Simulation summary

1. AB-type thermal ALD of MoSi<sub>2</sub> on silicon-terminated hexagonal MoSi<sub>2</sub>(10-11) (A = MoI<sub>4</sub>, B = SiH<sub>3</sub>CH<sub>3</sub>), doses: 10 Pa for 2 s then 100 Pa for 10 s, with 5 s purges: a mean-field microkinetic model on optB88-vdW//rev-vdW-DF2 (worse than guessing on published processes) (remark: this model missed its lab check; growth from the precursor alone may be false; saturation is unsure, as dense layers rebuild the surface; unlimited, CVD-like growth from an endless supply of gas, off the film's composition, with solid C favoured) net growth per cycle of molybdenum at a deposition temperature of 300 °C 83 atoms/nm², net growth per cycle of silicon at a deposition temperature of 300 °C 0.85 atoms/nm², net growth per cycle of molybdenum at a deposition temperature of 400 °C 1500 atoms/nm², net growth per cycle of silicon at a deposition temperature of 400 °C 6.2 atoms/nm²